At the transition-state theory on rev-vdW-DF2//r2SCAN+rVV10 level, the reaction H* + H* → H2(g) (recombinative desorption) at the two atoms of one dimer (Si-H and Si-H) on H-covered Si(001)-2×1, strained by −3.0% in its plane (2.22 nm² cell) (remark: r2SCAN+rVV10 missed its lab check on barriers) shows a base-10 logarithm of the barrier-crossing rate constant in s⁻¹ at 400 °C of -5.0, a base-10 logarithm of the barrier-crossing rate constant in s⁻¹ at 600 °C of -0.7, a base-10 logarithm of the barrier-crossing rate constant in s⁻¹ at 800 °C of 1.9 and a base-10 logarithm of the barrier-crossing rate constant in s⁻¹ at 1000 °C of 3.7. At the transition-state theory on HSE06-D3(BJ)//r2SCAN+rVV10 level, the etch step (*O)3Si(CH3) + HF(g) + HF(g) → (*O)2SiF(CH3) + *OH + HF(g) (HF breaking the Si-O back bond, with a second HF as the proton's relay) on amorphous SiO2 surface bearing 4.1 Si-CH3 groups per square nanometer (Si site with initial Si-O bond lengths of 1.62, 1.64 and 1.67 Å and Si-C of 1.85 Å, cleavage of the 1.62 Å bond, 1.45 nm² surface cell) (remark: r2SCAN+rVV10 missed its lab check on barriers; may include the release of crowding strain; one patch of a glass that a learned potential made; one site of one small amorphous model) shows a log10 of the rate constant in s⁻¹ for reaction from the adsorbed state at 25 °C of -2.8, a log10 of the rate constant in s⁻¹ for reaction from the adsorbed state at 250 °C of 3.0 and a log10 of the rate constant in s⁻¹ for reaction from the adsorbed state at 600 °C of 6.1.